First-principles data

1. Si₂Ge≡Si• centre near the HfO₂/SiO₂/Si₀.₇₅Ge₀.₂₅(001) interface, Si₀.₇₅Ge₀.₂₅ pseudomorphically strained to Si, 0.4 Å into the Si0.75Ge0.25 from interface 1, the upper (001) face of Si0.75Ge0.25 against SiO2, total charge 0, reaction: Si-H → H in one of that atom's back bonds: r2SCAN + harmonic transition-state theory (remark: one path at one site in one model; only H's modes are counted; no tunnelling; the same calculation in HSE06 missed its lab check) k_f,H/k_f,D at 125 °C 1.7, k_f,H/k_f,D at 400 °C 1.5, hydrogen-to-deuterium isotope effect on the backward reaction rate at 125 °C 1.4, hydrogen-to-deuterium isotope effect on the backward reaction rate at 400 °C 1.4
2. normal Si–Si bond close to the interface between a nitrided SiO₂ film and a (001)-oriented Si substrate, 1.2 Å into the Si from interface 1, total charge 0, reaction: Si-Si + HCl → Si-Cl + H-Si: r2SCAN + harmonic transition-state theory (remark: one path at one site in one model; a route with other bond changes is lower; more than one step, with one saddle converged; only H's modes are counted, with one too many at the saddle; no tunnelling; not checked against measurements) k_f,H/k_f,D at 125 °C 1.6, k_f,H/k_f,D at 400 °C 1.3, hydrogen-to-deuterium isotope effect on the backward reaction rate at 125 °C 1.3, hydrogen-to-deuterium isotope effect on the backward reaction rate at 400 °C 1.1
3. undercoordinated C atom with three Si neighbours near the interface of 4H-SiC/SiO₂ on the polar faces of the 4H-SiC, 0.8 Å into the 4H-SiC from interface 2, the C face, (000-1), of 4H-SiC against SiO2, total charge 0, reaction: C-H + HF → C-F + H2: r2SCAN + harmonic transition-state theory (remark: one path at one site in one model; only H's modes are counted, with one too many at the saddle; no tunnelling; not checked against measurements) k_f,H/k_f,D at 125 °C 3.6, k_f,H/k_f,D at 400 °C 1.8, hydrogen-to-deuterium isotope effect on the backward reaction rate at 125 °C 1.1, hydrogen-to-deuterium isotope effect on the backward reaction rate at 400 °C 1.1
4. oxygen vacancy (V_O) close to the interface between amorphous SiO₂ and amorphous InGaZnO₄, 1.2 Å into the amorphous InGaZnO4 from interface 2, total charge +2, reaction: H in the O vacancy + H on a nearby anion → the vacancy + H2: r2SCAN + harmonic transition-state theory (remark: one path at one site in one model; the bonds that change differ from those named; may include a change elsewhere in the stack; the reactants have a lower arrangement; only H's modes are counted; no tunnelling; not checked against measurements) k_f,H/k_f,D at 125 °C 2.0, k_f,H/k_f,D at 400 °C 1.6